BaAl4Se7 in Pc
functional: HSEsol
formation enthalpy: -1.27 eV per atom